Computed values

TaAcO4 (space group Cmc2_1) by DFT-r2SCAN → magnetization M 0.00 Bohr magnetons per atom
rutile NiF2 (space group P42/mnm) by r2SCAN+U → magnetization M 0.00 Bohr magnetons per atom
FeNdGe2O7 (space group P2_1/c) by r2SCAN+U (remark: 4f moments left out) → magnetization M 0.00 Bohr magnetons per atom
Ta5NiRu6 (space group Immm) by DFT-r2SCAN → magnetization M 0.00 Bohr magnetons per atom
BaSe2O5 (space group P2_1/c) by DFT-r2SCAN → magnetization M 0.00 Bohr magnetons per atom
ZrP2Se6 (space group R3) by r2SCAN+rVV10 → magnetization M 0.00 Bohr magnetons per atom
Tl4Ni7(PO4)6 (space group Cm) by r2SCAN+U → magnetization M 0.00 Bohr magnetons per atom
In2PtCa (space group Cmcm) by DFT-r2SCAN → magnetization M 0.00 Bohr magnetons per atom
GaTi3C (space group Cmcm) by DFT-r2SCAN → magnetization M 0.00 Bohr magnetons per atom
Tl4AuRb (space group Pmma) by DFT-r2SCAN → magnetization M 0.00 Bohr magnetons per atom
Co4SrAs12 (space group Im-3) by revTPSS → magnetization M 0.00 Bohr magnetons per atom
Zr4MgO9 (space group C2/m) by DFT-r2SCAN → magnetization M 0.00 Bohr magnetons per atom
Zn5Co3 (space group Cmmm) by DFT-r2SCAN → magnetization M 0.57 Bohr magnetons per atom
Rb2CrF6 (space group I4/mmm) by DFT-r2SCAN (remark: the magnetic order is undecided) → magnetization M 0.22 Bohr magnetons per atom
Cs2SiS3 (space group C2/m) by DFT-r2SCAN → magnetization M 0.00 Bohr magnetons per atom
InTi3O (space group Pm-3m) by DFT-r2SCAN (remark: the magnetic order is undecided) → magnetization M 0.62 Bohr magnetons per atom
Ba3P2O6 (space group P-1) by DFT-r2SCAN → magnetization M 0.00 Bohr magnetons per atom
Pd2Mn (space group Pnma) by DFT-r2SCAN → magnetization M 0.00 Bohr magnetons per atom
Ru3MnSi8 (space group P4/mmm) by DFT-r2SCAN → magnetization M 0.03 Bohr magnetons per atom
CaP2 (space group Pna21) by DFT-r2SCAN → magnetization M 0.00 Bohr magnetons per atom
DyFeAl4 (space group Pmma) by DFT-r2SCAN (remark: 4f moments left out) → magnetization M 0.00 Bohr magnetons per atom
NiAsO3 (space group P-31m) by DFT-HSE06 → magnetization M 0.00 Bohr magnetons per atom
AuY (space group Cmcm) by DFT-r2SCAN → magnetization M 0.00 Bohr magnetons per atom
AlAsO3 (space group R-3) by DFT-r2SCAN → magnetization M 0.00 Bohr magnetons per atom
RuCaO4 (space group P-1) by DFT-r2SCAN → magnetization M 0.00 Bohr magnetons per atom
Li4SrAs2 (space group R-3m) by r2SCAN+rVV10 → magnetization M 0.00 Bohr magnetons per atom
WZnMg2O6 (space group R3) by DFT-HSE06 → magnetization M 0.00 Bohr magnetons per atom
SiBrCl2 (space group C2/m) by rev-vdW-DF2 → magnetization M 0.00 Bohr magnetons per atom
Fe3B2 (space group P4/mbm) by DFT-PBEsol → magnetization M 1.02 Bohr magnetons per atom
Cu3AsO4 (space group I-42m) by DFT-r2SCAN → magnetization M 0.00 Bohr magnetons per atom
Bi6Cr2O15 (space group Ccc2) by DFT-HSE06 → magnetization M 0.00 Bohr magnetons per atom
Pd3Ni7 (space group C2/m) by DFT-r2SCAN → magnetization M 0.67 Bohr magnetons per atom